{"compound": "As3Sb4Se", "space_group": "#6", "method": "r2SCAN+rVV10", "450 nm reflectance [%]": 73, "550 nm reflectance [%]": 74, "633 nm reflectance [%]": 74, "650 nm reflectance [%]": 74}
{"compound": "CoPtV6", "space_group": "#200", "method": "r²SCAN", "450 nm reflectance [%]": 62, "550 nm reflectance [%]": 67, "633 nm reflectance [%]": 71, "650 nm reflectance [%]": 70}
{"compound": "Ca3Pd2Sn3", "space_group": "C2/m", "method": "r²SCAN", "450 nm reflectance [%]": 45, "550 nm reflectance [%]": 52, "633 nm reflectance [%]": 60, "650 nm reflectance [%]": 60}
{"compound": "InSbSe4", "space_group": "#10", "method": "r2SCAN+rVV10", "450 nm reflectance [%]": 31, "550 nm reflectance [%]": 28, "633 nm reflectance [%]": 27, "650 nm reflectance [%]": 27}
{"compound": "AlB3Ni6", "space_group": "#36", "method": "r²SCAN", "450 nm reflectance [%]": 41, "550 nm reflectance [%]": 49, "633 nm reflectance [%]": 53, "650 nm reflectance [%]": 53}
{"compound": "AuBaIn2Sn", "space_group": "#107", "method": "r²SCAN", "450 nm reflectance [%]": 61, "550 nm reflectance [%]": 56, "633 nm reflectance [%]": 61, "650 nm reflectance [%]": 61}
{"compound": "VW7", "space_group": "#166", "method": "r²SCAN", "450 nm reflectance [%]": 51, "550 nm reflectance [%]": 54, "633 nm reflectance [%]": 59, "650 nm reflectance [%]": 59}
{"compound": "Ga2LaPd2", "space_group": "#129", "method": "r²SCAN", "450 nm reflectance [%]": 44, "550 nm reflectance [%]": 58, "633 nm reflectance [%]": 66, "650 nm reflectance [%]": 66}
{"compound": "ordered Ba1.5Ca1.5Ag2", "space_group": "#38", "method": "r²SCAN", "450 nm reflectance [%]": 49, "550 nm reflectance [%]": 58, "633 nm reflectance [%]": 63, "650 nm reflectance [%]": 64}
{"compound": "MgSn5", "space_group": "#12", "method": "r²SCAN", "450 nm reflectance [%]": 86, "550 nm reflectance [%]": 86, "633 nm reflectance [%]": 86, "650 nm reflectance [%]": 86}
{"compound": "P5Zn6", "space_group": "#167", "method": "r²SCAN", "450 nm reflectance [%]": 44, "550 nm reflectance [%]": 37, "633 nm reflectance [%]": 30, "650 nm reflectance [%]": 29}
{"compound": "Hf6O", "space_group": "#162", "method": "r²SCAN", "450 nm reflectance [%]": 53, "550 nm reflectance [%]": 54, "633 nm reflectance [%]": 50, "650 nm reflectance [%]": 50}
{"compound": "P2PdRhSr", "space_group": "#119", "method": "r²SCAN", "450 nm reflectance [%]": 39, "550 nm reflectance [%]": 44, "633 nm reflectance [%]": 47, "650 nm reflectance [%]": 49}
{"compound": "Zr4PTe5", "space_group": "C2/m", "method": "r2SCAN+rVV10", "450 nm reflectance [%]": 33, "550 nm reflectance [%]": 43, "633 nm reflectance [%]": 50, "650 nm reflectance [%]": 50}
{"compound": "GaRh5Sc6", "space_group": "#71", "method": "r²SCAN", "450 nm reflectance [%]": 31, "550 nm reflectance [%]": 38, "633 nm reflectance [%]": 55, "650 nm reflectance [%]": 58}
{"compound": "BC3Lu3", "space_group": "#63", "method": "r²SCAN", "450 nm reflectance [%]": 29, "550 nm reflectance [%]": 32, "633 nm reflectance [%]": 37, "650 nm reflectance [%]": 37}
{"compound": "CuIn4", "space_group": "#123", "method": "r²SCAN", "450 nm reflectance [%]": 85, "550 nm reflectance [%]": 84, "633 nm reflectance [%]": 83, "650 nm reflectance [%]": 82}
{"compound": "AsO6PdSr", "space_group": "#149", "method": "r²SCAN", "450 nm reflectance [%]": 21, "550 nm reflectance [%]": 16, "633 nm reflectance [%]": 13, "650 nm reflectance [%]": 12}
{"compound": "Ca2Rh3ZnAs4", "space_group": "P-4m2", "method": "r²SCAN", "450 nm reflectance [%]": 31, "550 nm reflectance [%]": 43, "633 nm reflectance [%]": 53, "650 nm reflectance [%]": 56}
{"compound": "GePd3Si2Ti3", "space_group": "#189", "method": "r²SCAN", "450 nm reflectance [%]": 48, "550 nm reflectance [%]": 51, "633 nm reflectance [%]": 55, "650 nm reflectance [%]": 56}
{"compound": "Ag3Au4Ca2", "space_group": "#69", "method": "r²SCAN", "450 nm reflectance [%]": 52, "550 nm reflectance [%]": 68, "633 nm reflectance [%]": 71, "650 nm reflectance [%]": 72}
{"compound": "CaPt2GaGe", "space_group": "P4/nmm", "method": "r²SCAN", "450 nm reflectance [%]": 45, "550 nm reflectance [%]": 60, "633 nm reflectance [%]": 68, "650 nm reflectance [%]": 68}
{"compound": "AlPtSSc2", "space_group": "#129", "method": "r²SCAN", "450 nm reflectance [%]": 37, "550 nm reflectance [%]": 40, "633 nm reflectance [%]": 52, "650 nm reflectance [%]": 54}
{"compound": "Ca2NbPt3Si4", "space_group": "#115", "method": "r²SCAN", "450 nm reflectance [%]": 52, "550 nm reflectance [%]": 61, "633 nm reflectance [%]": 54, "650 nm reflectance [%]": 54}
{"compound": "Ag2Ga3Zn3", "space_group": "#12", "method": "r²SCAN", "450 nm reflectance [%]": 80, "550 nm reflectance [%]": 76, "633 nm reflectance [%]": 73, "650 nm reflectance [%]": 73}
{"compound": "Al2BrSr2", "space_group": "#166", "method": "r2SCAN+rVV10", "450 nm reflectance [%]": 36, "550 nm reflectance [%]": 45, "633 nm reflectance [%]": 48, "650 nm reflectance [%]": 47}
{"compound": "Sr3Cu2Ge3", "space_group": "Cmcm", "method": "r²SCAN", "450 nm reflectance [%]": 41, "550 nm reflectance [%]": 45, "633 nm reflectance [%]": 43, "650 nm reflectance [%]": 43}
{"compound": "CuFeZn2", "space_group": "#166", "method": "r²SCAN", "450 nm reflectance [%]": 56, "550 nm reflectance [%]": 61, "633 nm reflectance [%]": 64, "650 nm reflectance [%]": 67}
{"compound": "HfPt9Zr2", "space_group": "#123", "method": "r²SCAN", "450 nm reflectance [%]": 59, "550 nm reflectance [%]": 54, "633 nm reflectance [%]": 60, "650 nm reflectance [%]": 61}
{"compound": "Ag2La", "space_group": "#74", "method": "r²SCAN", "450 nm reflectance [%]": 47, "550 nm reflectance [%]": 57, "633 nm reflectance [%]": 65, "650 nm reflectance [%]": 67}
{"compound": "CaHf2Ir3", "space_group": "#123", "method": "r²SCAN", "450 nm reflectance [%]": 35, "550 nm reflectance [%]": 47, "633 nm reflectance [%]": 57, "650 nm reflectance [%]": 59}
{"compound": "Ge2Rh3SiTi3", "space_group": "#189", "method": "r²SCAN", "450 nm reflectance [%]": 54, "550 nm reflectance [%]": 50, "633 nm reflectance [%]": 51, "650 nm reflectance [%]": 51}